With DFT (r2SCAN), we obtain for Ti₇Si₃ (Im-3m) a net spin moment of 0.34 μ_B/atom.
Calculations on GdV (Pm-3m) with DFT (r2SCAN) (remark: the magnetic order is undecided) yield a net spin moment of 3.73 μ_B/atom.
Calculations on LiYFe₂Zr₂N₆ (Cm) with DFT (r2SCAN) yield a net spin moment of 0.00 μ_B/atom.
Calculations on CrAuAl₂ (Fm-3m) with DFT (r2SCAN) yield a net spin moment of 1.00 μ_B/atom.
With DFT (r2SCAN), we obtain for KFeSe2 (Cmc21) a net spin moment of 0.00 μ_B/atom.
With DFT (r2SCAN), we obtain for Mn₃Cu₂Be₁₁ (Pm-3m) a net spin moment of 0.56 μ_B/atom.
Calculations on SrVO₃F (Pnma) with r²SCAN+rVV10 yield a net spin moment of 0.00 μ_B/atom.
Calculations on Ni2Pd3Cu2Au (P4mm) with DFT (r2SCAN) yield a net spin moment of 0.29 μ_B/atom.
With r²SCAN+rVV10, we obtain for GeNbSbO₅ (P1) a net spin moment of 0.00 μ_B/atom.
With DFT (r2SCAN), we obtain for Co₃Pd₉Te₈ (C2) a net spin moment of 0.06 μ_B/atom.
Calculations on CuNbO₄ (Pbcm) with DFT (r2SCAN) yield a net spin moment of 0.00 μ_B/atom.
With r²SCAN+U, we obtain for NaFe₃O₅ (F23) a net spin moment of 0.00 μ_B/atom.